We ran HSE06 hybrid DFT on the C-S pair (CB–SN) in c-BN (charge +1, spin 1/2, about C3v symmetry, nucleus: B with 4 N at 1.54 to 1.56 Å, 2.28 Å from the atom with the most spin, mean of 3 alike) (remark: in a test radical the isotropic part was over 25% off the all-electron value) and found that its principal ¹¹B hyperfine coupling constant of smallest magnitude is 7.79 MHz, its principal ¹¹B hyperfine coupling constant with the second-largest absolute value is 9.12 MHz, its boron-11 HFC principal value (largest in magnitude) is 11.5 MHz and its core polarisation term of the ¹¹B isotropic HFCC is 0.14 MHz.